Calculated properties

Within r²SCAN, TaCoIrZn (F-43m) is found to have a V/N of 14 Å^3/atom.
Within r2SCAN+U, U₂KCs₂O₇ (Cmcm) is found to have an E_above_hull of 28 meV per atom and a mass density of 6.61 g/cm^3.
Ca4MgIn3 (R-3m) was studied in r²SCAN, where its shear modulus μ equals 22.3 GPa, its modulus of elasticity equals 55.3 GPa, its Poisson's coefficient ν equals 0.24, its mass density equals 3.83 g/cm^3, its bulk modulus of elasticity equals 35.2 GPa and its universal anisotropy factor AU equals 2.7.
Within HSE, Cd₂Rb₂Te₂S (C2/m) is found to have a computed bandgap of 2.4 eV.
MoTl₂CsCl₈ (P2/m) was studied in r2SCAN+U+rVV10, where its Mo-site Vzz equals 2.59 ×10²¹ V/m², its (Vxx − Vyy)/Vzz at the Mo site equals 0.21, its Mo quadrupolar coupling magnitude equals 1.38 MHz and its highest ν_NQR(Mo) equals 0.410 MHz.
Within r²SCAN, Co₅Fe₂Ge (Pbam) is found to have a saturation magnetisation μ_0M_s of 1.76 T and a spin polarisation at the Fermi level of -47 %.
Ag3IrI2Cl6 (C2/m) was studied in r2SCAN+rVV10, where its interband contribution to ε2 at 3 eV equals 1.6 and its interband contribution to ε2 at 5 eV equals 2.9.
InSbTe₃ (Pnma) was studied in r2SCAN+rVV10, where its conduction-band mass along the layers equals 0.34 m₀, its me* (DOS) equals 0.34 m₀, its effective density of states in the conduction band at 300 K equals 5.1e+18 cm^-3, its energy separation between the two lowest conduction bands equals 0.47 eV, its hole effective mass mp* equals 0.51 m₀ and its hole eff. mass (in-plane) equals 0.40 m₀.
Within r2SCAN+rVV10 shifted to the HSE06 gap, ordered SnTe₀.₅S₁.₅ (C2/m) is found to have a computed absorption onset energy minus bandgap of 0.26 eV, an E_onset (direct absorption, α = 10/μm) of 2.24 eV, an absorption coefficient at 589 nm from direct transitions of 7.8 per μm and a photovoltaic efficiency limit of a 0.5 μm film from direct optical transitions of 24.6 %.
Au₈Nb (I4/mmm) was studied in r²SCAN, where its unscreened plasma frequency equals 3.09 eV, its rms Fermi velocity ⟨v_F²⟩^(1/2) equals 3.49 ×10⁵ m/s, its ρ·λ equals 20.8 ×10⁻¹⁶ Ω m², its minimum plasma frequency equals 2.69 eV, its maximum plasma frequency equals 3.75 eV and its best-axis ρλ equals 14.1 ×10⁻¹⁶ Ω m².
Au₂EuCe (P2₁/m) was studied in r²SCAN, where its Au–Au nearest-neighbor distance equals 3.00 angstrom, its minimum Eu–Au interatomic distance equals 3.12 angstrom and its minimum Ce–Au interatomic distance equals 3.13 angstrom.
Cu₆Pd₃Ni (P2₁/m) was studied in r²SCAN, where its average net Bader charge per Ni atom equals 0.00 e, its average net Bader charge per Pd atom equals -0.30 e and its average net Bader charge per Cu atom equals 0.15 e.
Within r2SCAN + spin-orbit coupling, PdLiIO₆ (P3̄1c) is found to have a valence-band spin splitting of 0.00 meV, a valence-band spin-splitting constant of 0.00 eV Å, a spin splitting of the conduction band of 0.00 meV and a spin-splitting parameter α of the conduction band of 0.00 eV Å.
GdYBr3 (C2/m) was studied in r2SCAN+rVV10, where its formation energy equals -1.7 eV/atom.
RhCa₂P (Amm2) was studied in r²SCAN, where its unscreened plasma frequency equals 2.06 eV, its rms Fermi velocity ⟨v_F²⟩^(1/2) equals 3.57 ×10⁵ m/s, its ρ·λ equals 44.3 ×10⁻¹⁶ Ω m², its minimum plasma frequency equals 1.47 eV, its maximum plasma frequency equals 2.88 eV and its best-axis ρλ equals 23.3 ×10⁻¹⁶ Ω m².
PdNiFe₂N (P4/mmm) was studied in r2SCAN + spin-orbit coupling, where its MAE/V equals 1.25 MJ/m³, its E_MAE equals 0.22 meV per magnetic atom, its anisotropy field equals 2.3 T, its magnetic hardness parameter √(K/(μ₀M_s²)) equals 0.91, its theoretical maximum energy product equals 380 kJ/m³ and its net spin magnetization equals 1.38 T.